{"formula": "Ta₃CuZn₂", "sg": "P4/mmm", "xc": "r²SCAN-L", "mean density of states in a window of roughly ±0.2 eV centred on E_F [states/eV per atom]": 0.535}
{"formula": "InSn", "sg": "P4/mmm", "xc": "PBEsol+SOC", "mean density of states in a window of roughly ±0.2 eV centred on E_F [states/eV per atom]": 0.507, "average band velocity magnitude at E_F [10⁵ m/s]": 11.07}
{"formula": "Al2SeS", "sg": "P2/m", "xc": "RS-DDH", "computed bandgap [eV]": 2.40}
{"formula": "HfZrPtTeS5", "sg": "Cm", "xc": "PET-OMAD-S (machine-learned potential)", "remark": "doubtful: it includes the strain energy of another functional's geometry", "enthalpy of formation [eV atom⁻¹]": -1.07}